Task: estimate the DFT-HSE06 result for ZnInAlO4 in Cmcm.
Answer: net spin moment 0.00 Bohr magnetons per atom

Task: estimate the DFT-r2SCAN result for YRh₄Ga₃ in No. 166.
Answer: E_form -0.79 eV per atom

Task: estimate the r²SCAN+rVV10 result for GaAl₂Te₃ in No. 12.
Answer: cell volume per atom 31.1 Å³ per atom

Q: What does r²SCAN+rVV10 give for Mg₃Te₂Se in No. 36?
A: The calculated smallest direct gap is 3.11 eV.